Computed values

formula	case	functional	remark	result
(101) surface of α-cristobalite SiO2 with a single-silanol density of 4.9 nm⁻²	O atom (in C3H7O2V; bonded to C and V; accepting an H bond from O) of the adsorbed product of the step O-VO(OiPr)2* + H → O-VO(OiPr)* + iPrOH (earlier: VO(OiPr)3 binds at O-H and loses OiPr as iPrOH), surface coverage 0.61 nm⁻²	PBEsol ΔSCF on r2SCAN+rVV10 geometries	its lab check passed, but had no case like this; the product may have lower forms	binding energy Eb of the oxygen 1s level with respect to the vacuum level of the surface without adsorbates (calibrated to one measured line) 536.61 eV; ΔEB(O 1s) relative to the substrate line -1.33 eV
bare NiAl(110) surface	O atom (bonded to H and C, and to Al of the surface) of intact adsorbed phenol, surface coverage 1.08 nm⁻²	r2SCAN ΔSCF on r2SCAN+rVV10 geometries	its lab check passed, but had no case like this	O 1s binding energy (referenced to the Fermi level, calibrated to one measured line) 533.85 eV
hydroxylated hexagonal La2O3(0001), with 10.0 OH per nm²	surface O atom (bonded to 2 H and La; donating an H bond to O; 0.7 Å above the adsorbate-free surface's top heavy atom) beside reacted SiHCl3 (split into Cl2HSi (on O) and Cl (on La)), coverage 0.83 per nm²	r2SCAN ΔSCF on r2SCAN+rVV10 geometries	its lab check passed, but had no case like this; one of several forms of this termination; the surface is metastable, as it has a lower form; other products may be lower; a little less sure, as it converged slowly	binding energy Eb of the oxygen 1s level with respect to the vacuum level of the surface without adsorbates (calibrated to one measured line) 536.14 eV
amorphous HfO2 with 6.7 OH groups/nm²	surface O atom (bonded to 3 Hf, and to Zr of the adsorbate; 2.6 Å below the adsorbate-free surface's top heavy atom) beside the adsorbed product of the step O-H* + Zr(NMe2)4 → O-Zr(NMe2)3* + HNMe2, surface coverage 0.84 nm⁻²	r2SCAN ΔSCF on r2SCAN+rVV10 geometries	its lab check passed, but had no case like this; one small patch, and a learned potential made the glass; the product may have lower forms	binding energy Eb of the oxygen 1s level with respect to the vacuum level of the surface without adsorbates (calibrated to one measured line) 534.82 eV; ΔEB(O 1s) relative to the substrate line 0.47 eV; O 1s core-level shift excluding final-state screening, relative to the same line of the substrate 0.45 eV; final-state component of the O 1s CLS (referenced to the substrate line) 0.02 eV
GaN(10-10) with 1 ML of OH on Ga and 1 ML of H on N (1 ML = one per top-layer atom of that element)	surface O atom (bonded to H, and to Si of the adsorbate; accepting an H bond from N, donating an H bond to O; 0.9 Å above the adsorbate-free surface's top heavy atom) beside reacted SiMe3Cl (split into C3H10OSi (with OH from the slab, with no bond to the surface) and Cl (on Ga)), surface coverage 1.01 nm⁻²	HSE06 ΔSCF on r2SCAN+rVV10 geometries	its lab check passed, but had no case like this; other products may be lower	binding energy Eb of the oxygen 1s level with respect to the vacuum level of the surface without adsorbates (calibrated to one measured line) 536.15 eV
hydroxylated wz-ZnO(0001) (5.6 μ-OH nm⁻²)	O atom (bonded to C, and to Zn of the surface; accepting an H bond from O) of intact adsorbed HCOOH, surface coverage 0.92 nm⁻²	HSE06 ΔSCF on r2SCAN+rVV10 geometries	the slab has an unscreened polarization field; the slab's own field lowers the top's lines by roughly 0.2 eV against the substrate's; at best metastable, as a reacted form is lower; a bond of the surface opens	binding energy Eb of the oxygen 1s level with respect to the vacuum level of the surface without adsorbates (calibrated to one measured line) 534.28 eV; ΔEB(O 1s) relative to the substrate line 1.16 eV
hydroxylated monoclinic ZrO2 (001) facet with 7.5 μ-OH groups per nm²	surface O atom (bonded to 2 Zr, and to Hf of the adsorbate; 0.2 Å below the adsorbate-free surface's top heavy atom; O-Zr 2.14 to 2.17 Å, O-adsorbate Hf 2.00 Å) beside the adsorbed product of the step O-H* + O-Hf(C5H5)(NMe2)2* → (O)2Hf(C5H5)(NMe2)* + HNMe2 (earlier: HfCp(NMe2)3 binds at O-H and loses NMe2 as HNMe2), surface coverage 0.93 nm⁻²	r2SCAN ΔSCF on r2SCAN+rVV10 geometries	its lab check passed, but had no case like this; the product may have lower forms	binding energy Eb of the oxygen 1s level with respect to the vacuum level of the surface without adsorbates (calibrated to one measured line) 535.58 eV; ΔEB(O 1s) relative to the substrate line 0.56 eV; O 1s core-level shift excluding final-state screening, relative to the same line of the substrate 0.39 eV; final-state component of the O 1s CLS (referenced to the substrate line) 0.17 eV
AlN(10-10), with one OH on each top Al and one H on each top N	surface O atom (bonded to Al, and to W of the adsorbate; level with the adsorbate-free surface's top heavy atom) beside the adsorbed product of the step O-H* + WF6 → O-WF5* + HF, coverage 1.08 per nm²	r2SCAN ΔSCF on r2SCAN+rVV10 geometries	its lab check passed, but had no case like this; the surface is metastable, as it has a lower form; the product may have lower forms	binding energy Eb of the oxygen 1s level with respect to the vacuum level of the surface without adsorbates (calibrated to one measured line) 537.03 eV
bare RuAl(110) surface	O atom (bonded to C; O-C 1.15 Å; one of 2 alike) of intact adsorbed dicobalt hexacarbonyl tert-butylacetylene, surface coverage 1.00 nm⁻²	RPBE ΔSCF on r2SCAN+rVV10 geometries	its lab check passed, but had no case like this; partly dissociated, with a bond stretched by over 18%; at best metastable, as a reacted form is lower; a charge-transfer final state, so the main line may lie higher	O 1s binding energy (referenced to the Fermi level, calibrated to one measured line) 532.15 eV
Ge(100)-(2×1), with one OH and one H on each dimer, and every OH on the same side of the row	O atom (in O2; bonded to O, and to Ge of the surface; one of 2 alike) of reacted O2 (inserted into a surface Ge-Ge bond), coverage 0.78 per nm²	PBEsol ΔSCF on r2SCAN+rVV10 geometries	other products may be lower; less sure, as electrons probably drifted into a level that the hole pulls down	binding energy Eb of the oxygen 1s level with respect to the vacuum level of the surface without adsorbates (calibrated to one measured line) 536.07 eV
(2×2)-O_fcc/Ir(111) at θ_O = 0.25	O atom (bonded to C; one of 2 alike) of intact adsorbed CoCp(CO)2, surface coverage 0.98 nm⁻²	PBEsol ΔSCF on r2SCAN+rVV10 geometries	its lab check passed, but had no case like this; at best metastable, as a reacted form is lower; a bond of the surface opens	O 1s binding energy (referenced to the Fermi level, calibrated to one measured line) 531.22 eV
amorphous HfO2 between TiN(111) electrodes with 5.2 more O per nm²	O atom (bonded to 1 Hf at 2.09 Å and 3 Ti at 2.12 to 2.19 Å; 1.3 Å outside the electrode's outer plane) in a stack	LAK ΔSCF on r2SCAN geometries	atoms' shifts narrowly missed their lab check; one small model of the interface; the stack has a lower, rebuilt form; the oxide's binding energies are probably too high	O 1s BE (vs. EF, calibrated to one measured line) 531.35 eV